At the r²SCAN level, W–B amorphous alloy (72 at.% W and 28 at.% B) (remark: a learned potential made the glass) shows a density of 16.757 g/cm³, a mean coordination of 11.907, a mean bond length of 2.684 Å and a formation energy of 0.129 eV/atom.

At the r²SCAN with HSE06's shift level, a-Ta0.32Zr0.31Hf0.25Si0.12Ox (remark: a learned potential made the glass) shows a calculated Tauc gap of 4.951 eV and a refractive index at 633 nm of 2.034.

According to r²SCAN+rVV10, a-Ge–Sb–Te (24 at.% Ge, 13 at.% Sb and 63 at.% Te) (remark: a learned potential made the glass; this method failed its lab check; its conductivities tend to be low) has a Allen-Feldman thermal conductivity (100 K) of 0.144 W/(m K), a Allen-Feldman thermal conductivity (150 K) of 0.150 W/(m K), a Allen-Feldman thermal conductivity (200 K) of 0.152 W/(m K), a Allen-Feldman thermal conductivity (250 K) of 0.153 W/(m K), a Allen-Feldman thermal conductivity (400 K) of 0.154 W/(m K) and a Allen-Feldman thermal conductivity (500 K) of 0.154 W/(m K).

According to r²SCAN+rVV10, amorphous silicon-oxygen (33.3 at.% Si and 66.7 at.% O) (remark: a learned potential made the glass) has a harmonic heat capacity (500 K) of 0.968 J/(g K) and a harmonic heat capacity (600 K) of 1.03 J/(g K).

At the r²SCAN with HSE06's shift level, amorphous Si92Na8 oxide (remark: a learned potential made the glass) shows a calculated Tauc gap of 7.439 eV and a refractive index at 633 nm of 1.465.

At the r²SCAN level, W–Ta–Si–B amorphous alloy (50 at.% W, 15 at.% Ta, 8 at.% Si and 27 at.% B) (remark: a learned potential made the glass; this method failed its lab check) shows a total thermal conductivity (600 K) of 8.84 W/(m K).

At the r²SCAN+rVV10 level, a-Zr-Ba-O-N (cation ratio Zr:Ba = 90:10, N/(N+O) = 0.4) (remark: a learned potential made the glass) shows a mean Born charge (Ba) of 2.90 e, a mean Born charge (N) of -3.40 e, a mean Born charge (O) of -2.74 e and a mean Born charge (Zr) of 4.96 e.

At the r²SCAN+rVV10 level, a-As–Sb–S (29 at.% As, 33 at.% Sb and 38 at.% S) (remark: a learned potential made the glass) shows a harmonic heat capacity (100 K) of 0.219 J/(g K), a harmonic heat capacity (150 K) of 0.268 J/(g K), a harmonic heat capacity (200 K) of 0.293 J/(g K), a harmonic heat capacity (250 K) of 0.307 J/(g K), a harmonic heat capacity (300 K) of 0.316 J/(g K) and a harmonic heat capacity (400 K) of 0.324 J/(g K).

At the r²SCAN+rVV10 level, amorphous silicon-boron-carbon (10 at.% Si, 35 at.% B and 55 at.% C, density 2.907 g/cm³) (remark: a learned potential made the glass) shows a harmonic heat capacity (100 K) of 0.125 J/(g K), a harmonic heat capacity (150 K) of 0.291 J/(g K), a harmonic heat capacity (200 K) of 0.479 J/(g K), a harmonic heat capacity (250 K) of 0.664 J/(g K), a harmonic heat capacity (300 K) of 0.834 J/(g K) and a harmonic heat capacity (400 K) of 1.11 J/(g K).

According to r²SCAN+rVV10, amorphous Al50Y28Sc13La9 oxide (remark: a learned potential made the glass) has an electronic dielectric constant of 3.46 and a static dielectric constant of 14.2.

At the r²SCAN+rVV10 level, a-Si-Zr-O-N (cation ratio Si:Zr = 78:22, N/(N+O) = 0.35) (remark: a learned potential made the glass) shows a Cahill-Pohl minimum thermal conductivity at 300 K of 1.2 W/(m K), a Cahill-Pohl minimum thermal conductivity at high temperature of 1.4 W/(m K), a longitudinal speed of sound of 6.61 km/s and a transverse speed of sound of 3.78 km/s.

At the r²SCAN level, Fe–Ga–B amorphous alloy (59 at.% Fe, 6 at.% Ga and 35 at.% B) (remark: a learned potential made the glass) shows a harmonic heat capacity (500 K) of 0.559 J/(g K) and a harmonic heat capacity (600 K) of 0.573 J/(g K).

According to r²SCAN, amorphous B69P23Sr8 oxide (remark: a learned potential made the glass) has a static dielectric constant of 4.742.

According to r²SCAN+rVV10, a-La0.45Al0.39Hf0.16Ox (remark: a learned potential made the glass; this method failed its lab check; its conductivities tend to be low) has a Allen-Feldman thermal conductivity (100 K) of 0.392 W/(m K), a Allen-Feldman thermal conductivity (150 K) of 0.538 W/(m K), a Allen-Feldman thermal conductivity (200 K) of 0.644 W/(m K), a Allen-Feldman thermal conductivity (250 K) of 0.718 W/(m K), a Allen-Feldman thermal conductivity (400 K) of 0.835 W/(m K) and a Allen-Feldman thermal conductivity (500 K) of 0.871 W/(m K).

At the r²SCAN+rVV10 level, a-Bi0.58Pb0.42Ox (remark: a learned potential made the glass) shows an electronic dielectric constant of 5.25 and a static dielectric constant of 25.6.

According to r²SCAN+rVV10, amorphous C38Si38H24 at 1.773 g/cm³ (remark: a learned potential made the glass; this method failed its lab check; its conductivities tend to be low) has a Allen-Feldman thermal conductivity at 300 K of 0.623 W/(m K) and a thermal diffusivity at 300 K of 0.421 mm²/s.